At the HSE06@PBE level, Cs2AgSbCl6 double perovskite (+3.6% shear strain between [110] and [001]) shows a calculated band gap E_g of 2.14 eV. According to PET-OMAD-S (machine-learned potential), Ag1 Au4 In2 Sn1 (Pmm2) (-1.5% uniaxial strain along [100]) has an average volume per atom of 19.7 Å3/atom.